With transition-state theory on PBEsol with r2SCAN+rVV10's prefactor, we obtain for a single Al adatom at a B step (with a triangular microfacet), with Zn in every second site of its edge, of Al(111) (remark: the same calculation in r2SCAN+rVV10 missed its lab check on barriers; the adatom is metastable, as it's lower once it enters or rearranges the surface; the added element's arrangement is assumed; the prefactor is assumed, and may be tenfold off) an exchange rate per path for step descent at 25 °C of 1.2e+09 s⁻¹, an exchange rate per path for step descent at 100 °C of 6e+09 s⁻¹, an exchange rate per path for step descent at 250 °C of 3.7e+10 s⁻¹ and an exchange rate per path for step descent at 400 °C of 1e+11 s⁻¹.
With transition-state theory on r2SCAN+rVV10 with PBEsol's prefactor, we obtain for a single Pt adatom at a close-packed step of Rh(100) (remark: this method missed its lab check on barriers; the program warned about an electronic state; the slab's magnetism may be an artefact; the prefactor is assumed, and may be tenfold off) an exchange rate per path for step descent at 25 °C of 8e-08 s⁻¹, an exchange rate per path for step descent at 100 °C of 0.00064 s⁻¹, an exchange rate per path for step descent at 250 °C of 18 s⁻¹ and an exchange rate per path for step descent at 400 °C of 5400 s⁻¹.
Calculations on a single Fe adatom at an A step (with a square microfacet) of Pd(111) with transition-state theory on PBEsol (remark: the same calculation in r2SCAN+rVV10 missed its lab check on barriers; the adatom is metastable, as it's lower once it enters or rearranges the surface; the prefactor is assumed, and may be tenfold off; only a scale, as the barrier is under 3 kT) yield an exchange rate per path for step descent at 250 °C of 2.5e+11 s⁻¹ and an exchange rate per path for step descent at 400 °C of 4.4e+11 s⁻¹.
Calculations on one Fe adatom at the A step of Pt(111), the step with a square microfacet with transition-state theory on r2SCAN+rVV10 with PBEsol's prefactor (remark: this method missed its lab check on barriers; the slab's magnetism may be an artefact; the prefactor is assumed, and may be tenfold off) yield an exchange rate per path for step descent at 25 °C of 5.3e+06 s⁻¹, an exchange rate per path for step descent at 100 °C of 7.8e+07 s⁻¹, an exchange rate per path for step descent at 250 °C of 1.7e+09 s⁻¹ and an exchange rate per path for step descent at 400 °C of 9e+09 s⁻¹.